Computed values

AlCo3Mn2 (space group Cmmm, orthorhombic), +2.25% (100) biaxial strain
functional: WC
density of states within about 0.2 eV of the Fermi level: 0.488 states/eV per atom
spin polarisation near the Fermi level: 79.40 %
largest spin moment on one atom: 2.701 μB

YPd7 (space group Fm-3m)
functional: r2SCAN+D3(BJ)-ATM+SOC
density of states within about 0.2 eV of the Fermi level: 0.952 states/eV per atom